{"formula": "initially bare Si(111), with adatoms and rest atoms (2×2), after adsorbing 2.6 H per nm²", "case": "1.53 nm² cell", "xc": "HSE06//r²SCAN+rVV10", "remark": "a rebuilt layer, which a real surface needn't reach; r2SCAN+rVV10 missed its lab check on level shifts", "HOMO level of the slab relative to vacuum [eV]": -4.73, "LUMO level of the slab relative to vacuum [eV]": -3.82}
{"formula": "α-cristobalite SiO2(101) surface with 4.9 single silanols/nm²", "case": "etch step (*O)3Si(SH) + H2O(g) → (*O)3Si(OH) + H2S(g) (H2O replacing SH), 1.63 nm² cell", "xc": "r²SCAN+rVV10", "position of the slab's highest occupied electronic level after the step and loss of any gaseous product (vacuum level set to zero) [eV]": -8.31, "bottom of the slab's unoccupied states relative to vacuum at the end of the step, with any evolved gas removed [eV]": -1.60, "Δμ per cell along the outward normal (final minus initial surface, any gaseous product removed) [e Å]": 0.07}
{"formula": "β-Si3N4(0001) with 6.0 NH2 and 6.0 NH per nm²", "case": "etch step (*N)2(*NH)GeF + HF(g) → (*N)2GeF2···*NH2 (HF adding across the Ge-N back bond (to *NH); Ge in place of the reacting Si atom), 1.50 nm² cell", "xc": "r²SCAN+rVV10", "slab HOMO energy vs. vacuum before the reaction step [eV]": -4.49, "energy of the lowest unoccupied state of the initial slab, referenced to vacuum [eV]": -0.59, "outward dipole moment of the cell at the TS relative to the unreacted surface [e Å]": -0.30}
{"formula": "amorphous HfO2 with 6.7 OH per nm², after replacing 1.7 OH per nm² by Cl", "case": "1.20 nm² cell", "xc": "HSE06//r²SCAN+rVV10", "remark": "a rebuilt layer, which a real surface needn't reach; one patch of a glass that a learned potential made", "HOMO level of the slab relative to vacuum [eV]": -7.06, "LUMO level of the slab relative to vacuum [eV]": -1.62}